Calculated properties

PBEsol on r²SCAN geometries gives Sb in solid solution in trigonal Ta2N [P-31m] (element-rich limits at μi = μi(pure element) or where a vacancy formation energy reaches zero, other compounds neglected) (remark: the same calculation in r2SCAN missed its lab check; this route is in doubt) an equilibrium activation energy Q for diffusion via Ta vacancies in the Ta-rich limit, measured from its lowest-energy site of 5.70 eV and a N-rich equilibrium activation enthalpy of diffusion via V_Ta, with its most stable site as the zero of energy of 4.12 eV.
RPBE on r²SCAN geometries gives dissolved Na in Ta2C [P-3m1] (rich limits set by the pure elements or spontaneous vacancies, ignoring other compounds) (remark: the same calculation in r2SCAN missed its lab check) an equilibrium activation energy Q for diffusion via Ta vacancies in the Ta-rich limit, measured from its lowest-energy site of 7.77 eV and a C-rich equilibrium activation enthalpy of diffusion via V_Ta, with its most stable site as the zero of energy of 6.77 eV.
PBEsol on r²SCAN geometries gives dissolved Bi in TaN [P-6m2] (rich limits set by the pure elements or spontaneous vacancies, ignoring other compounds) (remark: the same calculation in r2SCAN missed its lab check; this route is in doubt) an equilibrium activation energy Q for diffusion via Ta vacancies in the Ta-rich limit, measured from its lowest-energy site of 6.77 eV, a Ta-rich equilibrium activation enthalpy of diffusion via V_N, with its most stable site as the zero of energy of 10.25 eV, a N-rich equilibrium activation enthalpy of diffusion via V_Ta, with its most stable site as the zero of energy of 4.11 eV and an equilibrium activation energy Q for diffusion via N vacancies in the N-rich limit, measured from its lowest-energy site of 18.26 eV.